the gas-phase protolysis Ti(N(CH3)2)3Cp + HI → Ti(N(CH3)2)2CpI + HN(CH3)2 | ωB97X-D3(BJ) | Ti-I distance (new bond in the first product): 2.65 Å | Ti-I Mayer bond order (new bond in the first product): 1.03 | Hirshfeld charge on the Ti in the first product: 0.36 e | H-N distance (new bond in the second product): 1.01 Å | H-N Mayer bond order (new bond in the second product): 0.98